{"compound": "tetragonal intermetallic CaHfTiPt2", "space_group": "I-4m2", "method": "r2SCAN", "unscreened Drude plasma energy [eV]": 2.94, "minimum principal-axis bare plasma energy ħω_p,min [eV]": 2.74, "lowest plasmon frequency [eV]": 10.91, "opaque-surface solar absorptance α_sol [%]": 50, "VLT (10 nm film) [%]": 34, "spectral extent of optical hyperbolicity [eV]": 0.00}
{"compound": "monoclinic intermetallic RhPdAl4", "space_group": "C2/m", "method": "r2SCAN", "unscreened Drude plasma energy [eV]": 4.38, "minimum principal-axis bare plasma energy ħω_p,min [eV]": 3.32, "lowest plasmon frequency [eV]": 18.42, "opaque-surface solar absorptance α_sol [%]": 48, "VLT (10 nm film) [%]": 23, "spectral extent of optical hyperbolicity [eV]": 0.00}